Simulation summary

Within r²SCAN, Ga2Ta3 [P4_132] is found to have a density of 13.77 g/cm³, an energy above competing phases of 143 meV/atom, a cohesive energy of 6.13 eV/atom and a states at Fermi level of 0.52 per eV per atom.
Within r2SCAN+rVV10, the (110) surface of Y3GaN [Pm-3m] is found to have a work function of 2.80 eV.
The (010) surface of CuGeAsS [Pmn21] was studied in r2SCAN+rVV10, where its ionization energy equals 4.63 eV.
Within HSE, CdP2Si [I-42d] is found to have a calculated least direct gap of 1.98 eV and a calculated band gap with spin-orbit coupling of 1.98 eV. When it is measured, the smallest direct gap is 2.71 eV (chalcopyrite, 90 K, thermoreflectance) and the band gap is 2.2 eV (chalcopyrite, 298 K).
Within a learned potential, on slabs that it relaxed and DFT didn't, Ni(C2H3N)2Br2·4H2O [P2_1/c] is found to have a mean surface energy of the equilibrium shape, from slabs that a learned potential relaxed and DFT didn't of 0.18 J/m², a share of the equilibrium shape on its main form of face, from slabs that a learned potential relaxed and DFT didn't of 32 %, a flatness of the equilibrium shape, from slabs that a learned potential relaxed and DFT didn't of 1, an elongation of the equilibrium shape, from slabs that a learned potential relaxed and DFT didn't of 1.49 and a sphericity of the equilibrium shape, from slabs that a learned potential relaxed and DFT didn't of 0.86.
Within r²SCAN, Ca2Ga2O5 [Ima2] is found to have a net moment of 0.00 μB/atom.
Rh6Si4Sr [P-6m2] was studied in r²SCAN, where its energy of formation equals -0.92 eV/atom.
Within r²SCAN, Ba3Pt4Bi4 [Immm] is found to have a surface energy of the lowest termination of the easiest face of 0.35 J/m² and a work function of the lowest termination of the easiest face of 3.65 eV.